First-principles data

At the DFT-r2SCAN level, Zr4ZnSnC2 in P-6m2, hexagonal shows an ε1 at 633 nm of -1.1 and an imaginary relative permittivity (2nk) at 633 nm of 18.

At the DFT-r2SCAN level, AuSnAs2 in C2/m shows an ε1 at 633 nm of -7.1 and an imaginary relative permittivity (2nk) at 633 nm of 22.

According to DFT-r2SCAN, Sm2CdGe2 in P4/mbm, tetragonal has an ε1 at 633 nm of 14 and an imaginary relative permittivity (2nk) at 633 nm of 20.

According to DFT-r2SCAN, Mg4Rh2PdAg in R-3m, rhombohedral has an ε1 at 633 nm of -7.6 and an imaginary relative permittivity (2nk) at 633 nm of 15.

According to DFT-r2SCAN, ScRuPtIn in F-43m has an ε1 at 633 nm of 2.5 and an imaginary relative permittivity (2nk) at 633 nm of 16.

At the DFT-r2SCAN level, Cu8In3Sn in R3m, rhombohedral shows an ε1 at 633 nm of -16 and an imaginary relative permittivity (2nk) at 633 nm of 22.

At the DFT-r2SCAN level, Hf3TaC4 in R-3m shows an ε1 at 633 nm of 8.0 and an imaginary relative permittivity (2nk) at 633 nm of 9.7.

According to DFT-r2SCAN, LaNiGe3 in I4mm, tetragonal has an ε1 at 633 nm of -1.6 and an imaginary relative permittivity (2nk) at 633 nm of 27.

According to DFT-r2SCAN, Ca2IrPtAl4 in Amm2, orthorhombic has an ε1 at 633 nm of -8.5 and an imaginary relative permittivity (2nk) at 633 nm of 9.3.

According to DFT-r2SCAN, Zr2IrGa8 in P4/mmm, tetragonal has an ε1 at 633 nm of -1.2 and an imaginary relative permittivity (2nk) at 633 nm of 20.